DFT results

Task: estimate the r²SCAN result for RhTi (Cmcm, orthorhombic).
Answer: interband ε2 at 0.5 eV 53, interband ε2 at 0.75 eV 49, interband ε2 at 1 eV 41, interband ε2 at 1.25 eV 43, interband ε2 at 1.5 eV 32 and interband ε2 at 2 eV 23